Relaxed structures from a DFT study of Gd on Al's site in Al7BN8 (Cm)

They can include metastable forms and reference structures, such as a clean host or a free molecule. Learned potentials proposed many of the starting structures, and made any amorphous part.

A periodic cell (Al41B6GdN48, charge +3, net moment 1 μB), relaxed in HSE06 with forces of up to 0.26 eV/Å left:
96
Lattice="9.7657 0 0.0055 4.8829 -9.1373 0.0027 -0.0177 0 -10.5579" pbc="T T T"
N 8.013 -3.1 -10.541
Al 9.892 -3.091 -10.545
Al 9.913 -6.147 -10.449
Al 2.507 -1.699 -9.804
N 10.549 -7.681 -9.691
Al 12.411 -7.646 -9.716
N 5.519 -4.594 -9.651
Al 7.343 -1.579 -9.664
N 10.413 -1.504 -9.657
N 5.176 -7.703 -9.606
Al 2.524 -4.658 -9.647
N 10.429 -4.58 -9.595
N 5.466 -1.61 -9.631
N 8.214 -6.121 -9.547
Al 7.354 -4.425 -9.464
Gd 7.216 -8.269 -8.965
N 8.478 -6.58 -8.26
Al 10.222 -7.447 -7.918
Al 4.965 -4.545 -7.869
Al 9.788 -1.553 -7.897
Al 4.952 -1.477 -7.859
Al 4.761 -7.538 -7.8
N 12.688 -7.447 -7.753
N 3.081 -4.692 -7.802
Al 9.815 -4.514 -7.838
N 7.892 -1.543 -7.814
N 2.98 -1.354 -7.771
N 7.889 -4.14 -7.691
N 10.335 -9.051 -7.025
Al 12.199 -9.114 -6.961
N 5.584 -6.098 -7.03
Al 7.386 -5.75 -6.952
Al 2.479 -3.116 -6.975
N 5.675 -2.989 -7.006
N 10.421 -3.003 -6.987
B 7.324 -2.92 -6.962
N 0.862 -0.025 -7.015
N 10.678 -5.955 -6.943
B 12.239 -6.012 -6.934
B 2.277 -0.489 -6.7
N 12.766 -6.08 -5.394
N 7.84 -2.984 -5.377
N 2.931 -0.087 -5.423
N 12.855 -9.129 -5.256
Al 4.885 -6.08 -5.283
N 8.004 -6.089 -5.29
N 3.11 -3.064 -5.266
Al 4.986 -3.034 -5.26
Al 9.738 -3.033 -5.273
Al 4.864 -0.002 -5.291
Al 9.885 -6.074 -5.25
Al 0.061 -0.011 -5.227
Al 7.332 -7.605 -4.465
N 5.475 -7.598 -4.39
N 10.334 -7.634 -4.37
Al 12.228 -7.635 -4.373
Al 2.467 -4.55 -4.376
N 5.498 -4.588 -4.38
Al 7.369 -4.557 -4.409
N 5.459 -1.487 -4.371
N 10.362 -1.545 -4.357
N 10.346 -4.536 -4.344
Al 2.46 -1.642 -4.306
Al 7.338 -1.475 -4.344
Al 4.911 -7.676 -2.613
Al 9.828 -7.617 -2.585
N 7.871 -7.468 -2.591
N 7.878 -4.787 -2.553
Al 4.918 -4.557 -2.612
Al 9.828 -4.617 -2.572
N 3.009 -4.473 -2.55
Al 4.934 -1.558 -2.591
Al 9.82 -1.548 -2.583
N 12.775 -7.765 -2.538
N 3.019 -1.704 -2.524
N 7.905 -1.434 -2.527
B 7.2 -6.129 -2.232
N 5.751 -6.127 -1.802
B 2.45 -3.116 -1.759
B 7.316 -0.055 -1.754
N 5.697 -0.027 -1.786
N 10.366 -6.117 -1.67
Al 12.232 -6.118 -1.722
N 5.539 -3.076 -1.741
Al 7.364 -3.083 -1.707
N 10.578 -3.082 -1.74
N 0.652 -0.021 -1.744
Al 2.482 -0.033 -1.728
N 3.018 -3.178 -0.186
N 7.838 -0.094 -0.199
N 3.223 -0.182 -0.066
Al 9.693 -0.076 -0.068
Al 5.025 -6.124 -0.008
N 12.924 -6.102 -0.031
Al 4.907 -3.101 -0.028
Al 5.093 -0.055 -0.019

A periodic cell (Al41B6GdN48, charge +2), relaxed in HSE06 with forces of up to 0.21 eV/Å left:
96
Lattice="9.7657 0 0.0055 4.8829 -9.1373 0.0027 -0.0177 0 -10.5579" pbc="T T T"
N 8.012 -3.098 -10.548
Al 9.892 -3.1 -10.535
Al 9.835 -6.139 -10.424
Al 2.502 -1.668 -9.784
N 10.561 -7.668 -9.693
Al 12.425 -7.634 -9.708
N 8.098 -6.177 -9.678
N 5.513 -4.577 -9.659
Al 7.345 -1.585 -9.663
N 10.404 -1.511 -9.661
N 5.142 -7.703 -9.611
Al 2.518 -4.657 -9.639
N 10.431 -4.586 -9.589
N 5.47 -1.603 -9.629
Al 7.368 -4.466 -9.494
Gd 7.256 -8.158 -9.037
N 8.534 -6.533 -8.235
Al 10.193 -7.414 -7.923
Al 4.983 -4.54 -7.873
Al 9.79 -1.569 -7.9
Al 4.945 -1.464 -7.861
Al 4.78 -7.551 -7.801
N 3.103 -4.693 -7.799
Al 9.767 -4.6 -7.848
N 7.892 -1.532 -7.815
N 2.978 -1.361 -7.775
N 12.713 -7.445 -7.741
N 7.854 -4.123 -7.706
Al 12.199 -9.099 -6.967
N 10.337 -9.038 -7.031
N 5.596 -6.101 -7.034
Al 7.408 -5.762 -6.984
Al 2.463 -3.131 -6.983
N 5.664 -2.974 -7.004
N 10.401 -3.043 -7.006
B 7.311 -2.912 -6.981
N 0.861 -0.032 -7.017
N 10.731 -5.963 -6.916
B 12.259 -6.015 -6.915
B 2.28 -0.481 -6.727
N 12.792 -6.079 -5.37
N 7.84 -2.98 -5.379
N 2.934 -0.085 -5.435
Al 9.75 -9.133 -5.297
N 12.854 -9.125 -5.255
Al 4.902 -6.079 -5.288
N 8.011 -6.081 -5.298
Al 9.896 -6.074 -5.252
N 3.102 -3.065 -5.27
Al 4.979 -3.03 -5.264
Al 9.738 -3.04 -5.287
Al 0.063 -0.011 -5.237
Al 7.341 -7.601 -4.478
N 5.484 -7.6 -4.391
N 10.337 -7.633 -4.363
Al 12.235 -7.631 -4.367
Al 2.471 -4.55 -4.37
N 5.501 -4.581 -4.379
Al 7.371 -4.554 -4.421
N 5.456 -1.484 -4.373
N 10.359 -1.548 -4.364
N 10.349 -4.535 -4.338
Al 2.458 -1.637 -4.319
Al 7.338 -1.473 -4.349
Al 4.915 -7.672 -2.612
Al 9.829 -7.61 -2.578
N 7.871 -7.465 -2.601
N 7.876 -4.784 -2.559
Al 4.918 -4.555 -2.61
Al 9.827 -4.618 -2.567
Al 4.932 -1.552 -2.591
Al 9.823 -1.548 -2.585
N 12.777 -7.758 -2.533
N 3.007 -4.467 -2.542
N 3.017 -1.699 -2.536
N 7.907 -1.432 -2.532
B 7.201 -6.126 -2.235
N 5.752 -6.123 -1.809
N 5.702 -0.024 -1.788
N 10.356 -6.113 -1.656
Al 12.22 -6.113 -1.705
B 2.447 -3.112 -1.748
N 5.535 -3.07 -1.741
Al 7.363 -3.079 -1.708
N 10.574 -3.08 -1.737
N 0.654 -0.02 -1.744
Al 2.487 -0.032 -1.731
B 7.318 -0.05 -1.749
N 3.008 -3.16 -0.177
N 7.836 -0.093 -0.202
N 3.243 -0.19 -0.084
Al 9.693 -0.079 -0.062
Al 5.037 -6.117 0
N 12.934 -6.089 -0.031
Al 4.898 -3.09 -0.024
Al 5.106 -0.043 -0.015

A periodic cell (Al41B6GdN48), relaxed in HSE06 with forces of up to 0.11 eV/Å left:
96
Lattice="9.7657 0 0.0055 4.8829 -9.1373 0.0027 -0.0177 0 -10.5579" pbc="T T T"
Al 4.908 -6.072 -10.552
N 8.025 -2.998 -10.542
Al 9.896 -3.035 -10.539
Al 7.375 -4.482 -9.672
Al 2.512 -1.576 -9.676
Gd 7.425 -7.663 -9.612
N 5.2 -7.642 -9.631
N 10.285 -7.59 -9.627
Al 12.246 -7.583 -9.64
Al 2.472 -4.608 -9.64
N 5.487 -4.559 -9.642
N 10.37 -4.574 -9.624
N 5.516 -1.583 -9.62
Al 7.374 -1.555 -9.628
N 10.39 -1.478 -9.645
Al 4.961 -4.588 -7.86
Al 9.833 -4.555 -7.853
Al 4.956 -1.528 -7.857
Al 9.868 -1.519 -7.856
Al 4.859 -7.599 -7.822
Al 9.896 -7.636 -7.777
N 12.726 -7.483 -7.762
N 3.04 -4.712 -7.803
N 7.917 -4.461 -7.805
N 7.943 -1.653 -7.796
N 3.046 -1.403 -7.814
N 8.023 -7.768 -7.485
N 5.716 -9.112 -7.003
N 5.544 -6.104 -6.995
N 10.594 -6.07 -6.991
B 12.202 -6.092 -6.976
Al 2.506 -3.053 -7
N 5.719 -3.057 -7.018
B 7.338 -3.044 -6.993
N 10.431 -3.042 -7.001
N 5.561 -0.043 -6.969
Al 7.385 -0.027 -6.961
B 7.37 -9.094 -6.889
Al 7.389 -6.083 -6.903
N 12.747 -6.099 -5.4
N 7.86 -3.041 -5.424
Al 4.879 -6.094 -5.273
N 3.139 -3.063 -5.281
Al 5.012 -3.048 -5.268
Al 9.76 -3.048 -5.29
N 2.969 -0.041 -5.329
Al 4.871 -0.016 -5.264
N 8.015 -6.066 -5.192
Al 9.889 -6.087 -5.24
Al 0.14 0 -5.249
N 8.031 -0.001 -5.247
Al 12.263 -7.651 -4.364
N 5.503 -7.586 -4.351
N 10.379 -7.645 -4.365
N 5.487 -4.591 -4.363
Al 7.363 -4.57 -4.369
Al 2.5 -4.543 -4.382
N 10.388 -4.534 -4.366
Al 2.481 -1.602 -4.372
N 10.368 -1.56 -4.358
N 5.505 -1.512 -4.358
Al 7.384 -1.491 -4.369
Al 7.384 -7.581 -4.338
Al 4.976 -7.62 -2.572
Al 9.835 -7.609 -2.587
Al 4.958 -4.55 -2.583
N 7.916 -4.643 -2.565
Al 9.834 -4.57 -2.597
N 3.032 -1.718 -2.563
Al 4.95 -1.548 -2.588
Al 9.845 -1.516 -2.579
N 12.819 -7.748 -2.521
N 7.925 -7.496 -2.506
N 3.043 -4.449 -2.539
N 7.931 -1.383 -2.527
N 10.435 -6.089 -1.758
Al 2.517 -0.065 -1.767
N 5.73 -0.005 -1.779
B 7.334 -0.007 -1.751
N 5.707 -6.074 -1.726
Al 12.263 -6.094 -1.734
B 7.362 -5.996 -1.731
B 2.463 -3.077 -1.746
N 10.598 -3.053 -1.738
N 5.551 -3.043 -1.712
Al 7.391 -3.022 -1.705
N 0.671 -0.003 -1.709
N 7.941 -5.879 -0.275
N 2.988 -3.111 -0.144
N 3.268 -0.245 -0.128
N 7.799 -0.011 -0.141
N 12.828 -6.083 0.005
Al 9.809 -6.039 -0.04
Al 4.884 -3.056 -0.002
Al 5.102 -0.056 -0.015
Al 9.687 -0.022 -0.018

A periodic cell (Al41B6GdN48, charge -1, net moment 1 μB), relaxed in HSE06 with forces of up to 0.30 eV/Å left:
96
Lattice="9.7657 0 0.0055 4.8829 -9.1373 0.0027 -0.0177 0 -10.5579" pbc="T T T"
Al 4.886 -3.066 -10.553
Al 4.927 -6.081 -10.539
Al 9.749 -6.06 -10.55
N 12.823 -6.105 -10.544
Al 9.902 -3.051 -10.529
N 8.039 -3.044 -10.524
Al 2.541 -1.652 -9.745
N 5.589 -1.597 -9.651
N 5.215 -7.651 -9.611
N 10.296 -7.626 -9.613
Al 12.247 -7.605 -9.631
Al 2.487 -4.622 -9.634
N 5.495 -4.569 -9.628
Al 7.41 -4.554 -9.618
N 10.386 -4.58 -9.616
Al 7.426 -1.571 -9.621
N 10.41 -1.485 -9.644
Gd 7.442 -7.664 -9.541
N 3.168 -1.821 -8.054
Al 9.808 -4.576 -7.852
Al 4.966 -1.592 -7.905
Al 4.849 -7.579 -7.813
Al 9.855 -7.63 -7.767
N 3.037 -4.821 -7.783
Al 4.961 -4.577 -7.85
N 7.991 -1.601 -7.787
Al 9.927 -1.52 -7.839
N 12.725 -7.512 -7.749
N 7.911 -4.312 -7.727
N 7.983 -7.82 -7.379
N 5.562 -6.096 -6.994
N 10.593 -6.088 -6.975
B 12.211 -6.117 -6.988
Al 7.426 -6.021 -6.981
Al 2.517 -3.152 -7.032
N 5.749 -3.055 -6.995
N 10.44 -3.062 -6.985
B 7.359 -3.031 -6.967
N 5.523 -0.07 -6.986
Al 7.357 -0.034 -6.959
N 5.731 -9.075 -6.927
B 7.233 -8.808 -6.628
N 12.755 -6.114 -5.388
N 7.866 -3.011 -5.381
Al 4.887 -6.088 -5.274
N 3.13 -3.069 -5.288
Al 9.759 -3.055 -5.282
Al 5.004 -3.039 -5.272
N 2.932 -0.013 -5.264
Al 4.858 -0.011 -5.275
Al 9.877 -6.087 -5.237
N 8.004 -6.049 -5.217
Al 0.089 0 -5.197
N 7.996 0 -5.231
N 10.365 -7.645 -4.358
Al 12.248 -7.645 -4.352
Al 2.5 -4.557 -4.389
N 5.486 -4.583 -4.365
Al 7.362 -4.554 -4.378
N 10.388 -4.544 -4.353
Al 2.462 -1.619 -4.366
N 5.481 -1.502 -4.352
N 5.492 -7.58 -4.335
Al 7.373 -7.529 -4.299
N 10.355 -1.562 -4.344
Al 7.364 -1.489 -4.342
Al 4.963 -7.622 -2.559
Al 9.837 -7.615 -2.57
N 7.912 -4.653 -2.578
Al 4.952 -4.559 -2.587
Al 9.828 -4.589 -2.582
N 3.039 -4.477 -2.558
N 3.029 -1.728 -2.572
Al 4.943 -1.555 -2.577
Al 9.845 -1.531 -2.561
N 12.814 -7.756 -2.515
N 7.927 -7.502 -2.508
N 7.93 -1.395 -2.508
B 2.476 -3.114 -1.751
Al 2.526 -0.069 -1.762
N 5.739 -0.013 -1.776
N 5.694 -6.08 -1.731
N 10.428 -6.101 -1.723
Al 12.257 -6.106 -1.717
B 7.355 -6.003 -1.74
N 5.555 -3.056 -1.718
N 10.593 -3.069 -1.737
Al 7.395 -3.047 -1.684
N 0.677 -0.008 -1.707
B 7.342 -0.021 -1.736
N 7.909 -5.913 -0.321
N 3 -3.164 -0.227
N 3.291 -0.26 -0.135
N 7.83 -0.019 -0.147
Al 5.116 -0.08 -0.008
Al 9.712 -0.026 -0.006

A periodic cell (Al41B6GdN48, charge -2), relaxed in HSE06 with forces of up to 0.12 eV/Å left:
96
Lattice="9.7657 0 0.0055 4.8829 -9.1373 0.0027 -0.0177 0 -10.5579" pbc="T T T"
Al 4.94 -6.078 -10.538
Al 9.724 -6.059 -10.513
N 12.834 -6.106 -10.539
Al 4.901 -3.073 -10.544
N 8.038 -3.072 -10.509
Al 9.9 -3.058 -10.524
Al 2.542 -1.649 -9.752
N 5.211 -7.653 -9.612
N 10.319 -7.635 -9.619
Al 12.253 -7.608 -9.623
Al 2.501 -4.619 -9.625
N 5.508 -4.573 -9.625
Al 7.451 -4.623 -9.56
N 10.409 -4.571 -9.617
N 5.591 -1.597 -9.648
Al 7.428 -1.587 -9.612
N 10.409 -1.489 -9.645
Gd 7.436 -7.661 -9.543
N 3.163 -1.847 -8.065
Al 9.748 -4.617 -7.869
Al 4.953 -1.57 -7.903
Al 4.864 -7.582 -7.806
Al 9.804 -7.582 -7.784
N 3.058 -4.821 -7.776
Al 4.987 -4.567 -7.844
N 7.986 -1.551 -7.783
Al 9.915 -1.532 -7.836
N 12.743 -7.498 -7.743
N 7.878 -4.193 -7.674
N 7.955 -7.905 -7.377
Al 7.482 -6.01 -7.098
N 5.587 -6.097 -7.005
N 10.626 -6.087 -6.965
B 12.225 -6.114 -6.988
Al 2.504 -3.168 -7.036
N 10.426 -3.081 -6.992
N 5.729 -3.018 -6.979
N 5.512 -0.038 -6.994
Al 7.345 0 -6.955
N 5.708 -9.1 -6.913
B 7.345 -2.974 -6.943
B 7.214 -8.846 -6.618
N 12.775 -6.112 -5.377
N 7.861 -2.979 -5.356
Al 4.909 -6.086 -5.289
N 8.009 -6.051 -5.271
N 3.118 -3.073 -5.286
Al 9.753 -3.058 -5.288
Al 4.991 -3.029 -5.267
Al 4.852 -0.001 -5.282
N 12.866 -9.13 -5.217
Al 9.88 -6.085 -5.247
Al 0.076 -0.005 -5.191
N 2.927 -0.034 -5.249
N 10.367 -7.638 -4.353
Al 2.5 -4.562 -4.388
N 5.489 -4.577 -4.373
Al 7.367 -4.556 -4.414
Al 2.454 -1.627 -4.357
N 5.495 -7.581 -4.341
Al 12.249 -7.634 -4.345
Al 7.378 -7.527 -4.336
N 10.388 -4.546 -4.349
N 10.348 -1.567 -4.337
N 5.471 -1.492 -4.344
Al 7.355 -1.478 -4.324
Al 4.966 -7.623 -2.565
Al 9.835 -7.613 -2.565
N 7.91 -4.655 -2.607
Al 4.954 -4.559 -2.595
Al 9.826 -4.598 -2.578
N 3.04 -4.48 -2.557
N 3.028 -1.735 -2.566
Al 4.942 -1.553 -2.568
Al 9.842 -1.537 -2.556
N 12.817 -7.754 -2.51
N 7.928 -7.514 -2.544
N 7.929 -1.398 -2.493
B 7.354 -6.005 -1.766
Al 2.529 -0.064 -1.768
N 5.743 -0.014 -1.773
N 5.687 -6.081 -1.745
N 10.425 -6.103 -1.707
Al 12.253 -6.106 -1.705
B 2.48 -3.118 -1.746
N 5.558 -3.059 -1.718
Al 7.399 -3.067 -1.673
N 10.592 -3.074 -1.734
N 0.678 -0.01 -1.711
B 7.345 -0.027 -1.724
N 7.898 -5.922 -0.376
N 3.012 -3.165 -0.23
N 3.301 -0.262 -0.146
N 7.837 -0.028 -0.145
Al 5.121 -0.077 -0.004
Al 9.717 -0.029 -0.005

A periodic cell (Al41B6GdN48, charge +1, net moment 1 μB), relaxed in HSE06 with forces of up to 0.12 eV/Å left:
96
Lattice="9.7657 0 0.0055 4.8829 -9.1373 0.0027 -0.0177 0 -10.5579" pbc="T T T"
N 8.018 -3.006 -10.55
Al 9.89 -3.037 -10.547
Al 12.248 -7.585 -9.658
Al 7.362 -4.483 -9.687
Al 2.488 -1.562 -9.681
N 5.259 -7.642 -9.632
N 10.268 -7.586 -9.619
Al 2.475 -4.607 -9.649
N 5.482 -4.558 -9.648
N 10.371 -4.578 -9.633
N 5.497 -1.576 -9.624
Al 7.365 -1.556 -9.642
N 10.375 -1.485 -9.645
Gd 7.482 -7.618 -9.512
Al 4.952 -4.587 -7.872
Al 9.833 -4.555 -7.865
Al 4.952 -1.53 -7.858
Al 9.848 -1.538 -7.865
Al 4.851 -7.611 -7.835
Al 10.023 -7.629 -7.77
N 12.716 -7.495 -7.776
N 3.037 -4.712 -7.804
N 7.919 -4.478 -7.829
N 7.926 -1.669 -7.801
N 3.029 -1.387 -7.799
N 8.05 -7.803 -7.341
N 5.711 -9.133 -7.011
N 5.535 -6.112 -7.009
N 10.601 -6.056 -6.984
B 12.213 -6.073 -6.972
Al 2.496 -3.062 -6.994
N 5.713 -3.059 -7.022
B 7.325 -3.019 -6.99
N 10.425 -3.047 -7.005
N 5.567 -0.053 -6.964
Al 7.394 -0.043 -6.959
Al 7.354 -6.003 -6.877
B 2.45 -0.071 -6.889
N 12.745 -6.097 -5.405
N 7.856 -3.044 -5.432
N 2.975 -0.036 -5.354
Al 4.871 -6.098 -5.274
N 3.137 -3.058 -5.279
Al 5.01 -3.052 -5.266
Al 9.758 -3.048 -5.292
Al 4.888 -0.024 -5.255
N 8.025 -6.076 -5.203
Al 9.903 -6.083 -5.232
Al 0.133 -0.004 -5.249
N 8.029 -0.005 -5.249
Al 12.263 -7.653 -4.364
N 5.501 -7.59 -4.361
N 10.379 -7.647 -4.368
N 5.49 -4.598 -4.372
Al 7.364 -4.568 -4.364
Al 2.5 -4.54 -4.378
N 10.387 -4.531 -4.365
Al 2.48 -1.609 -4.355
N 10.372 -1.558 -4.362
N 5.504 -1.517 -4.356
Al 7.382 -1.493 -4.365
Al 7.375 -7.581 -4.338
Al 4.966 -7.621 -2.58
Al 9.835 -7.608 -2.589
N 7.917 -4.655 -2.565
Al 4.956 -4.551 -2.589
Al 9.837 -4.567 -2.597
N 3.034 -1.698 -2.55
Al 4.951 -1.547 -2.586
Al 9.841 -1.514 -2.581
N 12.812 -7.749 -2.525
N 7.922 -7.491 -2.52
N 3.042 -4.442 -2.538
N 7.927 -1.384 -2.528
N 10.437 -6.089 -1.759
B 7.352 -6.013 -1.753
Al 2.505 -0.042 -1.759
N 5.722 -0.002 -1.772
B 7.333 -0.005 -1.751
N 5.707 -6.077 -1.742
Al 12.267 -6.092 -1.736
B 2.458 -3.07 -1.744
N 5.548 -3.045 -1.717
Al 7.387 -3.025 -1.713
N 10.597 -3.05 -1.742
N 0.663 -0.001 -1.717
N 7.92 -5.917 -0.278
Al 9.807 -6.033 -0.052
N 2.983 -3.094 -0.14
N 3.226 -0.183 -0.095
N 7.805 -0.007 -0.141
Al 4.946 -6.079 -0.004
N 12.841 -6.086 0.004
Al 4.878 -3.056 -0.009
Al 5.081 -0.053 -0.018
Al 9.703 -0.016 -0.02

A periodic cell (Al41B6GdN48, charge -4), relaxed in HSE06 with forces of up to 0.22 eV/Å left:
96
Lattice="9.7657 0 0.0055 4.8829 -9.1373 0.0027 -0.0177 0 -10.5579" pbc="T T T"
Al 5.071 -0.063 -10.551
Al 4.898 -3.078 -10.542
N 8.01 -3.058 -10.489
Al 9.878 -3.029 -10.522
N 10.338 -7.615 -9.652
Al 12.272 -7.587 -9.696
Al 2.49 -4.602 -9.693
N 5.191 -7.637 -9.636
Gd 7.408 -7.574 -9.582
N 5.534 -4.583 -9.638
Al 7.479 -4.627 -9.555
N 10.399 -4.552 -9.64
N 5.508 -1.593 -9.592
Al 7.372 -1.594 -9.575
Al 2.516 -1.542 -9.635
N 10.387 -1.476 -9.622
N 3.076 -4.693 -7.877
Al 5.007 -4.572 -7.856
Al 9.733 -4.609 -7.887
Al 4.883 -7.593 -7.816
Al 9.799 -7.568 -7.825
N 12.753 -7.474 -7.832
N 7.933 -1.552 -7.75
N 3.03 -1.454 -7.77
Al 4.937 -1.493 -7.826
Al 9.848 -1.536 -7.83
N 7.862 -4.176 -7.664
N 7.968 -7.926 -7.446
Al 7.49 -6.051 -7.099
B 12.236 -6.087 -7.06
N 10.431 -9.122 -6.973
N 5.592 -6.098 -7.007
N 10.617 -6.065 -7.023
Al 2.5 -3.12 -6.977
N 10.423 -3.076 -7.003
N 5.683 -2.996 -6.979
N 0.804 -0.012 -6.981
Al 12.257 -9.067 -6.93
B 7.349 -2.941 -6.939
B 2.488 -0.038 -6.874
N 12.763 -6.087 -5.62
N 7.874 -2.958 -5.36
Al 9.774 -9.125 -5.253
Al 4.868 -6.09 -5.269
N 8.045 -6.057 -5.289
Al 9.93 -6.081 -5.265
Al 9.779 -3.061 -5.278
N 2.984 -0.095 -5.295
N 12.896 -9.066 -5.195
N 3.121 -3.121 -5.235
Al 4.989 -3.034 -5.245
Al 0.12 -0.002 -5.234
N 5.535 -7.599 -4.372
Al 7.412 -7.578 -4.405
N 10.413 -7.625 -4.359
N 5.516 -4.572 -4.38
Al 7.388 -4.561 -4.427
N 10.42 -4.545 -4.357
Al 12.345 -7.474 -4.263
Al 2.576 -4.704 -4.286
Al 2.484 -1.638 -4.334
N 10.368 -1.561 -4.338
N 5.499 -1.496 -4.335
Al 7.384 -1.437 -4.318
Al 4.895 -7.579 -2.606
Al 9.884 -7.611 -2.578
N 7.961 -7.495 -2.574
N 7.946 -4.653 -2.628
Al 4.883 -4.6 -2.611
Al 9.877 -4.576 -2.586
Al 4.943 -1.566 -2.561
Al 9.835 -1.502 -2.558
N 3.032 -1.641 -2.529
N 7.928 -1.465 -2.483
N 12.78 -7.974 -2.396
N 3.004 -4.232 -2.422
Al 12.34 -6.095 -1.92
Al 7.405 -9.134 -1.753
B 7.394 -6.005 -1.8
N 5.554 -9.11 -1.712
N 5.734 -6.083 -1.749
N 10.475 -6.092 -1.743
N 5.551 -3.082 -1.712
Al 7.395 -3.105 -1.676
B 2.482 -2.998 -1.697
N 10.576 -3.013 -1.708
N 5.714 -0.053 -1.746
B 7.346 -0.086 -1.7
N 7.961 -5.888 -0.414
N 12.849 -6.076 -0.077
N 3.012 -3.051 -0.095
N 3.262 -0.207 -0.099
N 7.817 -0.082 -0.089
Al 4.943 -6.067 -0.019
Al 9.793 -6.046 -0.011
Al 9.7 -0.021 -0.014

A periodic cell (Al41B6GdN48, charge -3, net moment 1 μB), relaxed in HSE06 with forces of up to 0.17 eV/Å left:
96
Lattice="9.7657 0 0.0055 4.8829 -9.1373 0.0027 -0.0177 0 -10.5579" pbc="T T T"
Al 9.754 -6.049 -10.55
Al 4.901 -3.075 -10.544
N 8.019 -3.055 -10.503
Al 9.888 -3.039 -10.527
Al 12.269 -7.59 -9.665
Al 2.489 -4.607 -9.663
Al 2.521 -1.555 -9.657
N 5.193 -7.642 -9.636
Gd 7.417 -7.596 -9.582
N 10.34 -7.618 -9.647
N 5.528 -4.579 -9.641
Al 7.472 -4.622 -9.566
N 10.4 -4.557 -9.636
N 5.516 -1.591 -9.603
Al 7.378 -1.589 -9.595
N 10.393 -1.483 -9.634
Al 5.008 -4.57 -7.859
Al 9.731 -4.616 -7.886
Al 4.887 -7.599 -7.818
Al 9.798 -7.565 -7.82
N 12.758 -7.467 -7.795
N 3.076 -4.705 -7.842
N 7.935 -1.555 -7.77
N 3.031 -1.458 -7.792
Al 4.937 -1.493 -7.839
Al 9.85 -1.54 -7.842
N 7.858 -4.184 -7.675
N 7.966 -7.925 -7.443
Al 7.492 -6.054 -7.106
N 10.428 -9.125 -6.977
N 5.593 -6.099 -7.016
N 10.629 -6.067 -7.001
B 12.234 -6.088 -7.022
Al 2.494 -3.106 -6.991
N 10.418 -3.078 -7.007
N 5.682 -2.997 -6.986
B 7.339 -2.949 -6.953
N 0.804 -0.015 -6.986
Al 12.252 -9.086 -6.944
B 2.478 -0.033 -6.878
N 12.776 -6.091 -5.527
N 7.864 -2.968 -5.368
Al 9.76 -9.132 -5.264
Al 4.898 -6.09 -5.294
N 8.031 -6.059 -5.289
Al 9.908 -6.083 -5.263
N 3.118 -3.1 -5.251
Al 9.765 -3.058 -5.288
Al 4.989 -3.03 -5.255
N 2.973 -0.091 -5.299
N 12.893 -9.091 -5.21
Al 0.118 -0.009 -5.242
N 5.516 -7.595 -4.371
Al 7.4 -7.58 -4.412
N 10.399 -7.629 -4.36
N 5.498 -4.578 -4.38
Al 7.378 -4.563 -4.433
N 10.406 -4.544 -4.358
Al 12.305 -7.551 -4.309
Al 2.538 -4.632 -4.333
Al 2.478 -1.629 -4.342
N 10.364 -1.564 -4.343
N 5.495 -1.496 -4.34
Al 7.378 -1.454 -4.328
Al 4.947 -7.613 -2.593
Al 9.856 -7.608 -2.581
N 7.941 -7.507 -2.58
Al 4.931 -4.568 -2.602
N 7.927 -4.649 -2.63
Al 9.851 -4.584 -2.588
Al 4.95 -1.554 -2.567
Al 9.842 -1.519 -2.564
N 3.031 -4.326 -2.469
N 3.036 -1.685 -2.538
N 7.933 -1.43 -2.493
N 12.809 -7.884 -2.444
N 5.707 -6.082 -1.758
Al 12.297 -6.099 -1.821
B 7.379 -6.004 -1.801
Al 2.529 -0.027 -1.762
N 5.729 -0.028 -1.762
N 5.562 -9.132 -1.711
N 10.452 -6.095 -1.735
N 5.559 -3.064 -1.713
Al 7.402 -3.081 -1.682
B 2.484 -3.043 -1.715
N 10.589 -3.041 -1.722
B 7.352 -0.048 -1.717
N 7.938 -5.895 -0.415
N 3.014 -3.082 -0.119
N 3.278 -0.222 -0.117
N 7.821 -0.059 -0.114
Al 4.946 -6.07 -0.009
N 12.847 -6.082 -0.04
Al 5.103 -0.061 0
Al 9.704 -0.027 -0.013
